Calculated properties

At the r2SCAN level, rhombohedral Ag6Au (R-3m, No. 166) (remark: elastically unstable) shows an elastic constant (C11) of 163 GPa, an elastic constant (C12) of 89.9 GPa, an elastic constant (C13) of 68.5 GPa, an elastic constant (C33) of 180 GPa, an elastic constant (C44) of 15.4 GPa and an elastic constant (C14) of 30.3 GPa.
At the r2SCAN level, tetragonal Ta4NbW4 (I4/mmm, No. 139) shows an elastic constant (C11) of 356 GPa, an elastic constant (C12) of 182 GPa, an elastic constant (C13) of 193 GPa, an elastic constant (C33) of 358 GPa, an elastic constant (C44) of 60.3 GPa and an elastic constant (C66) of 57.4 GPa.
At the r2SCAN+U level, HfV2MoO6 (R3) shows an elastic constant (C11) of 291 GPa, an elastic constant (C12) of 148 GPa, an elastic constant (C13) of 148 GPa, an elastic constant (C33) of 278 GPa, an elastic constant (C44) of 70.9 GPa and an elastic constant (C14) of -8.5 GPa.
At the r2SCAN+U level, CeAgP4O12 (P21/c) shows an elastic constant (C44) of 20.3 GPa, an elastic constant (C55) of 26.1 GPa, an elastic constant (C66) of 35.7 GPa, an elastic constant (C15) of 3.3 GPa, an elastic constant (C25) of 1.2 GPa and an elastic constant (C35) of 2.3 GPa.
According to r2SCAN, monoclinic Ti3Ni2Si4 (C2/m, No. 12) has an elastic constant (C46) of -12.4 GPa.
At the r2SCAN level, Y4Rh3Si (Pmm2) shows an elastic constant (C11) of 108 GPa, an elastic constant (C12) of 97.4 GPa, an elastic constant (C13) of 76.6 GPa, an elastic constant (C22) of 107 GPa, an elastic constant (C23) of 79.7 GPa and an elastic constant (C33) of 132 GPa.
At the r2SCAN+rVV10 level, tetragonal MgInGaSe4 (I-4, No. 82) shows an elastic constant (C11) of 52.1 GPa, an elastic constant (C12) of 30.4 GPa, an elastic constant (C13) of 29.6 GPa, an elastic constant (C33) of 53.1 GPa, an elastic constant (C44) of 27.9 GPa and an elastic constant (C66) of 29.2 GPa.
According to r2SCAN, monoclinic Sr2PdZrO6 (P21/c, No. 14) has an elastic constant (C11) of 273 GPa, an elastic constant (C12) of 138 GPa, an elastic constant (C13) of 111 GPa, an elastic constant (C22) of 274 GPa, an elastic constant (C23) of 83.9 GPa and an elastic constant (C33) of 315 GPa.
According to r2SCAN, orthorhombic Ta2NbSb (Ama2, No. 40) has an elastic constant (C44) of 129 GPa, an elastic constant (C55) of 72.3 GPa and an elastic constant (C66) of 72.2 GPa.
At the r2SCAN level, Sr6ZnIr2O12 (C2/m) shows an elastic constant (C11) of 191 GPa, an elastic constant (C12) of 89.1 GPa, an elastic constant (C13) of 86.0 GPa, an elastic constant (C22) of 192 GPa, an elastic constant (C23) of 88.4 GPa and an elastic constant (C33) of 231 GPa.
At the r2SCAN level, monoclinic MgRuO4 (P21/c, No. 14) shows an elastic constant (C46) of -45.6 GPa.
At the r2SCAN+rVV10 level, monoclinic AgInZrSe3 (P21/m, No. 11) shows an elastic constant (C44) of 25.5 GPa, an elastic constant (C55) of 16.4 GPa, an elastic constant (C66) of 27.5 GPa, an elastic constant (C15) of -1.5 GPa, an elastic constant (C25) of 3.7 GPa and an elastic constant (C35) of 10.8 GPa.
According to r2SCAN, orthorhombic MgMnSnS4 (Imma, No. 74) has an elastic constant (C44) of 42.7 GPa, an elastic constant (C55) of 36.9 GPa and an elastic constant (C66) of 15.7 GPa.
At the r2SCAN level, tetragonal RhIr2Zn5 (I4/mmm, No. 139) shows an elastic constant (C11) of 240 GPa, an elastic constant (C12) of 172 GPa, an elastic constant (C13) of 167 GPa, an elastic constant (C33) of 253 GPa, an elastic constant (C44) of 119 GPa and an elastic constant (C66) of 119 GPa.
At the r2SCAN level, tetragonal palladium sulfate (P42/m, No. 84) shows an elastic constant (C11) of 52.6 GPa, an elastic constant (C12) of -2.0 GPa, an elastic constant (C13) of 29.8 GPa, an elastic constant (C33) of 161 GPa, an elastic constant (C44) of 10.2 GPa and an elastic constant (C66) of 9.7 GPa.
At the r2SCAN+rVV10 level, SeS2 (C2) shows an elastic constant (C46) of 3.4 GPa.
At the r2SCAN level, orthorhombic La2NCl3 (Ibam, No. 72) shows an elastic constant (C11) of 67.5 GPa, an elastic constant (C12) of 32.9 GPa, an elastic constant (C13) of 19.9 GPa, an elastic constant (C22) of 83.0 GPa, an elastic constant (C23) of 31.9 GPa and an elastic constant (C33) of 104 GPa.
According to r2SCAN, Ag2HfF6 (P21/c) has an elastic constant (C46) of 0.4 GPa.
According to r2SCAN, orthorhombic Sr2SnSi (Amm2, No. 38) has an elastic constant (C44) of 24.0 GPa, an elastic constant (C55) of 25.2 GPa and an elastic constant (C66) of 39.9 GPa.
At the r2SCAN level, ZrTa5C5 (C2/m) shows an elastic constant (C11) of 552 GPa, an elastic constant (C12) of 125 GPa, an elastic constant (C13) of 189 GPa, an elastic constant (C22) of 595 GPa, an elastic constant (C23) of 122 GPa and an elastic constant (C33) of 554 GPa.
According to r2SCAN, YCo3Ga2 (Cmmm) has an elastic constant (C11) of 213 GPa, an elastic constant (C12) of 59.6 GPa, an elastic constant (C13) of 89.0 GPa, an elastic constant (C22) of 181 GPa, an elastic constant (C23) of 68.6 GPa and an elastic constant (C33) of 242 GPa.
According to r2SCAN+rVV10, triclinic C4H12BKO12Sr (P1, No. 1) has an elastic constant (C44) of 11.5 GPa, an elastic constant (C55) of 18.1 GPa, an elastic constant (C66) of 14.7 GPa, an elastic constant (C14) of 2.9 GPa, an elastic constant (C15) of -3.9 GPa and an elastic constant (C16) of -7.0 GPa.
According to r2SCAN, hexagonal NbVB4 (P6/mmm, No. 191) has an elastic constant (C11) of 660 GPa, an elastic constant (C12) of 117 GPa, an elastic constant (C13) of 162 GPa, an elastic constant (C33) of 470 GPa and an elastic constant (C44) of 232 GPa.
At the r2SCAN+U level, rhombohedral FeGaF6 (R-3, No. 148) shows an elastic constant (C11) of 79.0 GPa, an elastic constant (C12) of -22.9 GPa, an elastic constant (C13) of 31.8 GPa, an elastic constant (C33) of 126 GPa, an elastic constant (C44) of 65.8 GPa and an elastic constant (C14) of -29.7 GPa.